DFT results

Compound	Space group	Case	Functional	Remark	Magnetization M [μB/atom]
TaWNb<sub>2</sub>Co<sub>6</sub>Al<sub>6</sub>	I4mm	-	r²SCAN	-	0.38
MgMnCu2S4	I-42m	(100) surface, 5.3 Å film	HSE	-	0.38
CoPd<sub>3</sub>Ni<sub>4</sub> (100) surface	I4/mmm	film thickness 9.2 Å	HISS	doubtful: the cells may be in different spin or electronic states, so their differences needn't come from the stated change	0.78
NbFe3	Pm-3m	-	GGA-PBEsol	-	0.69
NdRh2P2	P4/nmm	-	WC	-	0.64
U<sub>2</sub>SbN<sub>2</sub> (11-20) surface	P-3m1	film thickness 7.6 Å	HSE	-	0.61
CuC<sub>4</sub>N<sub>2</sub>H<sub>4</sub>Cl<sub>2</sub>	C2/m	isolated sheet, 1L	HISS	-	0.08
IrCo<sub>4</sub>Pt (10-10) surface	P-3m1	film thickness 11.3 Å	GGA-PBEsol	-	1.26
EuIrSn<sub>2</sub> (010) surface	Cmcm	film thickness 5.5 Å	HSE	-	1.73
Ba3FeTaNbO9	P3m1	-	r²SCAN	-	0.27
Mg<sub>4</sub>NiO<sub>5</sub> (100) surface	C2/m	film thickness 17.1 Å	HISS	-	0.20
Y<sub>2</sub>V<sub>2</sub>O<sub>7</sub> (110) surface	C2/m	film thickness 5.3 Å	HISS	-	0.18
RhNi<sub>3</sub>Pd<sub>2</sub>	P4/mmm	-	r²SCAN	-	0.71
Mn<sub>3</sub>B<sub>2</sub>	P4/mbm	-	r²SCAN	-	1.07
Mn<sub>2</sub>IrSi (110) surface	F-43m	film thickness 6.1 Å	HSE	-	2.06
TaVMo<sub>2</sub>S<sub>6</sub>Se<sub>2</sub>	Pm	-	r²SCAN+D3(BJ)	-	0.15